DFT results

1. clean (010) surface of β-Ga2O3, Si atom (in Cl2HSi; bonded to H and 2 Cl, and to O of the surface) of reacted SiHCl3 (split into Cl2HSi (on Ga and O) and Cl (on Ga)), coverage 0.73 per nm²: r2SCAN ΔSCF on r2SCAN+rVV10 geometries (remark: not checked against measurements; the surface is metastable, as it has a lower form; other products may be lower) Si 2p3/2 binding energy shift vs. gaseous SiHCl3 (reference Si bonded to H and 3 Cl) -0.40 eV, initial-state contribution to the Si 2p3/2 core-level shift relative to Si bonded to H and 3 Cl in gaseous SiHCl3 0.69 eV, final-state (screening) contribution to the Si 2p3/2 binding-energy shift relative to Si bonded to H and 3 Cl in gaseous SiHCl3 -1.09 eV